Calculated properties

gaseous SiMe2Cl2, name: dichlorodimethylsilane; binary-encounter-Bethe (BEB) theory on G0W0 levels//ωB97X-D3(BJ) (remark: not checked against measurements); electron energy at the peak of the ionization cross section: 69 eV